Computed values

- Ge3P4 [P-43m], (100)-oriented surface: r2SCAN surface formation energy 0.60 J/m²
- Ga4V2O9 [P-3c1]: r2SCAN volume per atom 9.8 Å³ per atom